Simulation summary

## reaction MoH2(EtCp)2* → MoH2(EtCp)* + (EtCp)* on Mo(110) precovered with 9.1 O per nm², supercell area of 1.75 nm²
rev-vdW-DF2 results
remark: this method missed its lab check on clean surfaces' barriers
transition-state energy relative to the gas-phase reactant: -3.34 eV
change in transition-state energy from the clean surface, with both energies relative to the gas: 1.07 eV

## gaseous SnMe3(OSiH3), name: trimethyl(siloxo)tin
CCSD(T)//ωB97X-D3(BJ) results
remark: not checked against measurements; the ion is at best metastable; a dipole-bound anion wouldn't show in this basis
electron affinity E(optimized neutral) − E(optimized anion): -0.08 eV

## amorphous In-Ga oxide (In:Ga = 1:2), O atom (bonded to 2 In and 1 Ga; 2.70 Å from the defect) at interstitial H (charge -1; as a hydroxyl; nearest metals Ga at 2.4 Å, Ga at 2.5 Å, Ga at 2.7 Å, Ga at 2.8 Å and In at 3.2 Å)
r2SCAN results
remark: not checked against measurements; a learned potential made the glass; it may ionize in a larger cell; metals trap two of the electrons, and in HSE06 such forms are almost never as stable as charge +1; without the cell's charged background, about 0.2 eV higher per unit of positive charge; with the core hole its sign may differ
O 1s XPS binding energy shift (initial-state approximation) referenced to the mean of all O sites in the defect-free film: -0.53 eV
change in the atom's initial-state O 1s binding energy on introducing the defect: -0.33 eV

## monoclinic HfO₂, N–Ca defect pair (N_O–Ca_Hf), charge 0, spin 1/2, on the O site with 3 Hf at a mean 2.08 Å, about C1 symmetry, nucleus: O with 3 Hf at 2.05 to 2.12 Å, 2.53 Å from the atom with the most spin
PBEsol on HSE06 geometries results
¹⁷O hyperfine coupling (Axx + Ayy + Azz)/3: -5.77 MHz
anisotropic ¹⁷O hyperfine coupling constant b (A∥ = a + 2b): -6.57 MHz
CQ(¹⁷O): -0.66 MHz
atomic spin population (Voronoi partitioning): 0.040 electrons

## gas-phase ligand-exchange reaction TiH₂F₂ + SiH₄ → TiH₃F + SiH₃F
transition-state theory with Eckart tunneling on ωB97M-V//ωB97X-D3(BJ) results
remark: not checked against measurements
log₁₀[k∞(100 °C)/(cm³ molec⁻¹ s⁻¹)]: -25.0
log₁₀[k∞(200 °C)/(cm³ molec⁻¹ s⁻¹)]: -22.4
log₁₀[k∞(300 °C)/(cm³ molec⁻¹ s⁻¹)]: -20.6
log₁₀[k∞(400 °C)/(cm³ molec⁻¹ s⁻¹)]: -19.4

## (0001) face of beta-Si₃N₄ carrying 6.0 NH₂ sites and 6.0 NH sites per nm², band of the scissor of NH2 bonded to Si (one mode per cell) at the reacting site before the step N-H* + SiCl4 → N-SiCl3* + HCl, 1.5 nm² surface cell
PBEsol results
remark: such values missed their lab check in r2SCAN+rVV10
harm. freq.: 1442 1/cm

## elementary step CH₃CH₂OH* → CH₃CHOH* + H* on CH₂CHCHCH₂-covered Ru(0001) with 2.0 preadsorbed CH₂CHCHCH₂ per nm², supercell area of 1.02 nm²
rev-vdW-DF2 results
C-H bond length in the transition state (breaking bond): 1.50 Å
magnitude of the imaginary frequency at the transition state in the rigid-slab approximation: 918 1/cm
net adsorbate charge at the transition state from Bader analysis: -0.19 e
zero-point vibrational energy correction to the forward reaction barrier: -0.16 eV

## wurtzite GaN (P63mc), interstitial Fe, charge +3, 5 unpaired electrons, no free-carrier scattering, 1e20 defects/cm³, averaged over directions
r2SCAN + T-matrix and Boltzmann transport results
remark: this method missed its lab check on dopants that give free carriers; the defect's scattering is probably a little low; leaves out scattering by the defect's spin or reorientation
300 K lattice thermal conductivity with phonon MFPs boundary-limited to 20 nm: 13.5 W/mK
300 K lattice thermal conductivity with phonon MFPs boundary-limited to 100 nm: 25.9 W/mK
300 K lattice thermal conductivity with phonon MFPs boundary-limited to 1000 nm: 48.4 W/mK

## InGaZnO₄ (P2/m), N–Mg defect pair (N_O–Mg_Zn), ordered cation arrangement, at the O site with 2 Ga and 2 Zn nearest neighbours, mean distance 1.99 Å, net magnetization 1 μB in charge state +2 and 0 μB in charge state +1, metastable structure in charge state +1
HSE06 results
remark: one charge is never the lowest (negative U); the pair isn't bound at some charges
mass-weighted atomic displacement between the relaxed +2 and +1 charge states: 2.70 amu^½ Å
max. atomic displacement, +2/+1: 0.17 Å

## the aqueous cleavage of the Si-Si bond of SiF3-SiH2PH2 (a cluster model of phosphorus-doped silicon) by water, 3 further explicit waters, in pure water, associative path
DLPNO-CCSD(T)/CBS//B3LYP-D4 plus ωB97M-V/SMD solvation results
remark: this method missed its lab check; the change with temperature is unreliable
log10 of the pseudo-first-order Eyring rate constant per bond in s⁻¹ at 80 °C in pure water: -3.3
log10 of the pseudo-first-order Eyring rate constant per bond in s⁻¹ at 160 °C in pure water: -1.8

## zinc blende GaP, Ir-on-Ga substitution, M_tot = 3 μ_B at q = -1, M_tot = 2 μ_B at q = -2
HSE06 results
remark: the spin is unsure; such values missed their lab check
relaxation energy in charge state -1, from the equilibrium geometry of charge state -2: 0.21 eV
S (q = -1, from the q = -2 geometry): 13
effective phonon energy at charge -1, -1/-2 configuration coordinate: 15 meV
relaxation energy in charge state -2, from the equilibrium geometry of charge state -1: 0.20 eV
S (q = -2, from the q = -1 geometry): 13
effective phonon energy at charge -2, -1/-2 configuration coordinate: 14 meV

## Si(111) with one F on each top Si atom, etch step (*Si)3SiF + NF3(g) → (*Si)2SiF2 + *Si(NF2) (NF3 breaking the Si-Si back bond), 1.15 nm² supercell
RPBE//r2SCAN+rVV10 results
remark: r2SCAN+rVV10 missed its lab check on barriers; a lower path may exist; a structure isn't fully relaxed; the path was followed in a higher electronic state; the saddle covers only part of the step
relative energy of the transition state, with the separated reactants as zero: 0.99 eV

## N at the Σ19 (331)[11̄0] symmetric tilt grain boundary in fcc Cu, solute in interstitial positions, 0.9 per nm² of boundary area
r2SCAN results
nearest-neighbor N-Cu distance (shortest): 2.03 Å
Bader charge of the N solute: -1.18 e
change in grain boundary normal expansion with respect to the clean boundary: 0.04 Å

## isolated Al adatom on W(100)
transition-state theory on PBEsol with r2SCAN+rVV10's prefactor results
remark: the same calculation in r2SCAN+rVV10 missed its lab check on barriers
k_hop,2 per path, second-easiest direction (T = 25 °C): 1.5e-16 s⁻¹
k_hop,2 per path, second-easiest direction (T = 100 °C): 9.1e-11 s⁻¹
k_hop,2 per path, second-easiest direction (T = 250 °C): 0.00035 s⁻¹
k_hop,2 per path, second-easiest direction (T = 400 °C): 1.5 s⁻¹

## hexagonal BN, vacancy–Mg defect pair (V_N–Mg_B), at the measured lattice, charge +1, spin 1/2, about Cs symmetry, nucleus: B with 3 N at 1.42 to 1.44 Å, 1.42 Å from the atom with the most spin, mean of 2 alike
PBEsol on HSE06 geometries results
isotropic hyperfine parameter a for ¹¹B: -7.45 MHz
axial part b of the boron-11 hyperfine tensor (where A∥ = a + 2b): 2.22 MHz
CQ(¹¹B): 3.50 MHz
atomic spin population (Voronoi partitioning): 0.004 electrons

## CH₃* ⟶ CH₂* + H* on a 15.8 nm⁻² Si-precovered, Si-terminated PtSi(011) surface (b < a < c), supercell area of 1.58 nm²
harmonic transition-state theory on r2SCAN+rVV10//rev-vdW-DF2 results
remark: the same calculation in rev-vdW-DF2 missed its lab check on clean surfaces' barriers; the surface itself rearranges; the layer rearranges into a lower form than its reference; an adsorbed state may be short-lived; the barrier may be too high, as the path starts above the reactants' lowest state; the search may have missed a lower arrangement of the layer
log10 of the reverse rate coefficient in s⁻¹ per surface site at 300 °C, for unit coverages of the reacting species: -5.5

## AlI adsorbed on Al-terminated D023-ZrAl₃(110)
r2SCAN+rVV10//rev-vdW-DF2 results
remark: the same calculation in rev-vdW-DF2 missed its lab check on binding energies
free energy of adsorption with harmonic vibrational contributions at 200 °C and 10 Pa: -1.26 eV
free energy of adsorption with harmonic vibrational contributions at 300 °C and 10 Pa: -1.01 eV
free energy of adsorption with harmonic vibrational contributions at 400 °C and 10 Pa: -0.77 eV

## polar orthorhombic Hf₀.₅Zr₀.₅O₂ (space group Pca2₁), uniform cation-plane-crossing switching path through Pbcm (oxygen crosses), (101) film, ε_biax = -1%, one quasirandom Hf₁₆Zr₁₆O₆₄ cell
r2SCAN+rVV10 results
remark: not checked against measurements
energy barrier for polarization reversal: 139.9 meV per formula unit
spontaneous polarization Ps (half the switched charge along c): 66.3 μC/cm2
spontaneous polarisation normal to the film surface, Ps,⊥: 48.2 μC/cm2

## transition state for diffusion of O into the TiN(100) surface, 5.6×10¹⁴ O atoms/cm² adlayer (4 per cell), weakest-bound atom, others on the surface, between most stable sites at ≤ 2.15 Å and 2.15–4.3 Å depth
rev-vdW-DF2 results
remark: the saddle leads to a state with a displaced host atom
O vibrational frequency (lower of two transverse modes, frozen lattice): 305 1/cm
O vibrational frequency (higher of two transverse modes, frozen lattice): 567 1/cm

## gaseous AlMe(nPr), name: methyl(propyl)aluminium
G0W0@ωB97X-D3(BJ)//ωB97X-D3(BJ) results
remark: not checked against measurements
negative of the energy of occupied level 1 relative to vacuum, counted from the highest, degenerate levels grouped: 7.2 eV
negative of the energy of occupied level 2 relative to vacuum, counted from the highest, degenerate levels grouped: 9.5 eV
negative of the energy of occupied level 3 relative to vacuum, counted from the highest, degenerate levels grouped: 9.9 eV
negative of the energy of occupied level 4 relative to vacuum, counted from the highest, degenerate levels grouped: 12.0 eV
negative of the energy of occupied level 5 relative to vacuum, counted from the highest, degenerate levels grouped: 12.1 eV
negative of the energy of occupied level 6 relative to vacuum, counted from the highest, degenerate levels grouped: 12.5 eV

## 4H-SiC (P63mc), Al on Si's site next to Al on Si's site, on the hexagonal site of Si and the hexagonal site of Si, net spin 1 μB at charge -1 and 0 μB at charge -2
DD-r2SCAN + one-dimensional multiphonon theory with HSE06 coupling results
remark: the pair isn't bound at some charges; from an extrapolated curve; such values missed their lab check badly, and real capture can be far faster
direct multiphonon hole capture cross-section at 300 K, charge state -2: 5e-15 cm²

## uncoated ZrN(100) substrate, ordered monolayer of the amine C18H39N (R-NH2 → RNH2*, R = octadecyl), molecular coverage 4.77 nm⁻², 1 per periodic cell
rev-vdW-DF2 results
remark: this kind of calculation missed its lab check; such tilts were far too large
off-normal tilt of the molecular chains: 28 deg

## wurtzite AlN (P63mc), Y on Al's site next to Y on Al's site, charge -1, spin 1/2, about Cs symmetry, nucleus: Al with 4 N at 1.86 to 1.94 Å, 3.08 Å from the atom with the most spin
r2SCAN on HSE06 geometries results
remark: the sign means little, as η is near 1
²⁷Al quadrupolar coupling constant: -3.94 MHz

## Bi atom inserted into amorphous W₂C, initially placed in the largest voids and relaxed, averaged over sites
r2SCAN results
remark: a learned potential made the glass
Bader effective charge of Bi at its stable site, positive for electron loss: 0.17 e
Bader volume of Bi at rest: 19.9 Å³
μ(Bi) at the equilibrium site: 0 μB
nearest-neighbour distance from Bi at its equilibrium position: 2.50 Å

## (0001)-oriented α-Al₂O₃ with its surface hydroxylated to 15.3 bridging OH per nm², Hf atom (in a molecule with no bond to the surface; bonded to 4 O) of intact adsorbed Hf(OtBu)4, surface concentration Γ = 0.73 nm⁻²
r2SCAN ΔSCF on r2SCAN+rVV10 geometries results
remark: not checked against measurements; less sure for a transition metal in a compound
core-level Hf 4f7/2 binding-energy shift (relative to Hf bonded to 4 O in gaseous Hf(OtBu)4): -0.50 eV
initial-state part of the Hf 4f7/2 shift (relative to Hf bonded to 4 O in gaseous Hf(OtBu)4): 0.07 eV
final-state (screening) part of the Hf 4f7/2 shift (relative to Hf bonded to 4 O in gaseous Hf(OtBu)4): -0.57 eV

## zinc-blende AlAs (F-43m), Al on As's site, net spin 2 μB at charge 0 and 1 μB at charge -1
HISS results
remark: such values missed their lab check
photon energy of vertical emission on electron capture at charge 0, if radiative: 0.67 eV
vertical electron photoionization energy of the defect in charge state -1: 1.31 eV
vertical transition energy for radiative hole capture, initial charge state -1: 1.06 eV
vertical hole photoionization energy of the defect in charge state 0: 1.70 eV

## InGaZnO₄:Y (R3m) at a doping concentration of 7.7×10²⁰ cm⁻³ (6.25% of Zn replaced), crystal with separate Ga and Zn layers, neutral dopants in a periodic supercell, undoped r2SCAN lattice parameters, without SOC
LAK on r2SCAN geometries results
remark: not checked against measurements
electron–dopant scattering potential (rms matrix element × cell volume) for states 0.60 Å⁻¹ apart and 1.09 eV from the band edge: 8 eV Å³

## α-cristobalite SiO2(101) with 4.9 single silanols per nm², band of the O-H stretch of weakly hydrogen-bonded OH bonded to Si (the lower in wavenumber of 2 such; one mode per cell) at the reacting site before the step Ga-O-H* + HfCl4 → Ga-O-HfCl3* + HCl (earlier: GaMe3 binds at O-H and loses Me as CH4, then H2O replaces the grafted group's Me with OH, releasing CH4 (twice)), 1.6 nm² cell
rev-vdW-DF2 results
remark: such values missed their lab check in r2SCAN+rVV10
harm. freq.: 3553 1/cm

## near-interface Si vacancy, HfO₂/SiO₂ on (110) Si, d = 2.8 Å into Si, interface 1, upper Si (110)/SiO₂, 4 Si neighbours bonded to the site, EF = VBM(Si), referenced to Si
r2SCAN results
remark: one site in one model; not checked against measurements
formation energy for a defect charge of 0: 2.31 eV
formation energy for a defect charge of -1: 3.42 eV
formation energy for a defect charge of -2: 4.37 eV

## cubic diamond (C), O-vacancy complex (V_C–O_C), M_tot = 3 μ_B at q = -1, M_tot = 2 μ_B at q = -2
DD-r2SCAN + one-dimensional multiphonon theory with HSE06 coupling results
remark: the spin is unsure; a lower electronic state was found; from an extrapolated curve; such values missed their lab check badly, and real capture can be far faster
direct MPE electron capture cross section at 300 K (initial charge -1): 6.8e-19 cm²

## amorphous mixed oxide of indium, gallium and zinc in the atomic proportions 2:3:1, H atom (of a hydroxyl; nearest O at 0.977 and 1.74 Å; its O has Ga at 1.93 Å (which has 5 O), In at 2.14 Å (6 O)) at interstitial H (charge -1; as a hydroxyl; nearest metals In at 2.6 Å, Ga at 2.6 Å, In at 2.7 Å, Ga at 2.8 Å and In at 2.8 Å)
LAK on r2SCAN geometries results
remark: such values missed their lab check, which had only other elements; a learned potential made the glass; metals trap two of the electrons, and in HSE06 such forms are almost never as stable as charge +1; includes a lasting rearrangement of the glass
quadrupolar coupling C_Q(²H): 0.244 MHz
asymmetry parameter of the nuclear quadrupole interaction: 0.04

## 2H-MoTe₂ (P6₃/mmc), Li-on-Mo substitution
HSE06 results
trap level Et − Ev (0/−): 0.32 eV
trap depth Ec − Et (0/−): 0.89 eV